Sn2Si5Ge7 in I-4m2, no. 119, As_Ge defect (site 1 of 4), 1 in 14 by HSE06 (remark: doubtful: it includes the strain energy of another functional's geometry) => ΔE_sub 0.6 eV
Ga2In2P3As in Pm, no. 6, Pb_In defect (site 1 of 4), 1 in 8 by r2SCAN+rVV10 (remark: doubtful: it includes the strain energy of another functional's geometry) => ΔE_sub 1.7 eV
Pd3S in Cmcm, no. 63, Cd_Pd defect (10-fold site), 1 in 24 by vdW-DF-cx (remark: doubtful: it includes the strain energy of another functional's geometry) => ΔE_sub 0.3 eV
Cd3Hg2Zn2S7 in Cm, Al substituting for Hg (site 1 of 2), 1 in 6 by PBEsol => ΔE_sub -1.6 eV
HfSSe in P-1, no. 2, P_S defect, 1 in 12 by LDA (remark: doubtful: it includes the strain energy of another functional's geometry) => ΔE_sub 2.4 eV
InTi4GeN2 in P-6m2, no. 187, C_N defect, 1 in 8 by LDA (remark: doubtful: it includes the strain energy of another functional's geometry) => ΔE_sub 2.3 eV
In2Ag3Au2 in C2/m, no. 12, Cu_Ag defect (next to 5 Ag, 4 Au and 3 In), 1 in 12 by HSE06 (remark: doubtful: it includes the strain energy of another functional's geometry) => ΔE_sub 0.2 eV
Ta2Ca2O7 in Fd-3m, no. 227, S_O defect (next to 2 Ta), 1 in 28 by HSE06 => ΔE_sub 4.6 eV
Zn3Cd4Te7 in R3m, no. 160, Tl_Cd defect (site 1 of 4), 1 in 12 by PBEsol => ΔE_sub 1.2 eV
Nb3S4 in P6_3/m, no. 176, Fe_Nb defect, 1 in 12 by AM05 (remark: doubtful: it includes the strain energy of another functional's geometry) => ΔE_sub 2.1 eV
Cu2ScSi in Cmcm, no. 63, As_Si defect, 1 in 8 by vdW-DF2 (remark: doubtful: it includes the strain energy of another functional's geometry) => ΔE_sub -0.3 eV
pyrite-type GeN2 in Pa-3, no. 205, S_N defect, 1 in 16 by PBEsol => ΔE_sub 3.9 eV
HgCd5O6 in C2/m, no. 12, Ga_Cd defect (site 2 of 3), 1 in 15 by r2SCAN => ΔE_sub -1.3 eV
PbO2 in Pnma, Ta substituting for Pb, 1 in 8 by TM (remark: doubtful: it includes the strain energy of another functional's geometry) => ΔE_sub -6.8 eV
NbRbS3 in Cm, no. 8, Bi_S defect (site 3 of 4), 1 in 18 by PET-OMat-S (machine-learned potential) => ΔE_sub 1.8 eV
Ni3NbTi4Ge4 in Pm, no. 6, Pd_Ni defect (3-fold site), 1 in 6 by SevenNet-l3i5 (machine-learned potential) => ΔE_sub -0.2 eV